Calculated properties

(11-20)-oriented AgCoY2Sb2 surface in R3m, No. 160, 4.6 Å thick; DFT (PBEsol); conduction band minimum below the vacuum level 3.38 eV
Al2In3P4As in R3m, No. 160; PET-OMat-S (machine-learned potential); elastic stiffness constant C44 30.22 GPa
Ni4CoRu3 in P2/m, No. 10, Rh_Ni defect (next to 4 Ni and 8 Ru), site fraction 1/16; DFT (r2SCAN); average DOS within approximately ±0.4 eV of the Fermi level 1.136 states/eV per atom; spin polarization near EF -18.56 %; total spin magnetic moment of the cell 21.34 Bohr magnetons; maximum local spin moment 2.110 Bohr magnetons
(1 0 0)-oriented NiPdCoSi6 surface in Imm2, No. 44, 5.7 Å thick; DFT (r2SCAN); specific surface energy 1.45 J m-2
InCuTe2 in C2/m, No. 12; DFT (PBE); lowest zone-centre optic mode frequency (negative when imaginary) 39.73 cm⁻¹
(10-10)-oriented Al2Ti4CN surface in P-3m1, No. 164, 5.3 Å thick; DFT (PBEsol) (remark: doubtful: it includes the strain energy of another functional's geometry); specific surface energy 2.75 J m-2
Ga3InN4 in P3m1, No. 156, H_i⁰ defect, 32-atom cell, chemical potentials of the pure elements; DFT (r2SCAN); formation enthalpy 1.79 eV
WMoSe4 in C2/m, sheet, 1 layer; DFT-LDA; ΔHf -0.55 eV atom⁻¹
(1 0 0)-oriented VTiO4 surface in Cmmm, No. 65, 6.4 Å thick; DFT (PBEsol); avg. NN distance rNN 1.818 Å; slab thickness between the outermost nuclei 6.046 Å; minimum distance between any two atoms 1.726 Å
(0 0 1)-oriented Al2Si2O7 surface in C2/c, No. 15, 8.8 Å thick; optB88-vdW; calculated band gap 4.84 eV
(1 0 0)-oriented Ga4InAs5 surface in I-4, No. 82, 4.6 Å thick; PET-MAD-S 1.6+D3(BJ) (machine-learned potential); specific surface energy 1.23 J m-2
Ti2HfSe6, 2D sheet; DFT (PBEsol); a-axis lattice constant 6.159 Å; separation of the outermost nuclei along the surface normal 3.116 Å